{"compound": "amorphous InGaZnO₄ quenched at 3 K/ps", "system": "O atom (neighbours Ga at 1.87 Å (which has 4 O), Ga at 1.91 Å (5 O), Zn at 2.15 Å (4 O), Zn at 2.24 Å (3 O); 3.17 Å from the defect) at an O vacancy (charge 0; the missing O was bonded to 1 Ga and 3 Zn; nearest metals Ga at 1.6 Å, Zn at 1.8 Å, Zn at 1.8 Å, Zn at 3.1 Å and Ga at 3.4 Å)", "method": "LAK with a full core hole on r2SCAN geometries", "remark": "such values missed their lab check; a learned potential made the glass", "ΔE_onset (O K-edge XAS, relative to the same atom without the defect) [eV]": -0.01, "O K-edge XAS spectral centroid relative to that of the same atom in the absence of the defect [eV]": 0.00}